First-principles data

With HSE, we obtain for Co replacing Si ($\mathrm{Co_{Si}}$) in 4H-CSi (P6$_3$mc) (4H polytype, charge -1, spin 2, on the hexagonal site of Si, about Cs symmetry, nucleus: Si with 4 C at 1.85 to 1.90 Å, 3.07 Å from the atom with the most spin, mean of 3 alike) (remark: the ground state is unsure) a Voronoi atomic spin population ρ of 0.022 electrons, a N$_s$↑ − N$_s$↓ in the atom's PAW sphere of 0.002 electrons, an atomic p spin population ρ$_p$ (PAW sphere) of 0.005 electrons and an atomic d spin population ρ$_d$ (PAW sphere) of 0.007 electrons.
Calculations on In on Si's site next to Zn on Si's site in diamond cubic Si (Fd-3m) (charge 0, spin 1/2, about Cs symmetry, nucleus: In with 3 Si at 2.52 to 2.54 Å and 1 Zn at 2.89 Å, part of the defect, 3.94 Å from the atom with the most spin) with DD-PBE0 on HSE06 geometries (remark: the cell is far too small for this state) yield a Voronoi atomic spin population ρ of 0.019 electrons.